We ran MGGAC on Y3PSb2 in P-3m1 (+1.5% biaxial strain in the (0001) plane, other dimensions held) and found that its near-Fermi-level density of states (DOS, window half-width ≈ 0.2 eV) is 0.090 states/eV per atom.
When Bi2SnTeSe4 in P1 is calculated with HSE06, the calculated energy gap is 1.17 eV.
We ran rMS-RPBEl on Ti₆MnCo in I4/mmm and found that its near-Fermi-level density of states (DOS, window half-width ≈ 0.2 eV) is 1.133 states/eV per atom.
We ran r2SCAN+D3(BJ) on CF2OS in P21/c (-2.25% biaxial strain in the (010) plane) and found that its strain-induced change in total energy is 1.215 meV per atom and its ⟨σ∥⟩ (tension positive) is -0.615 GPa.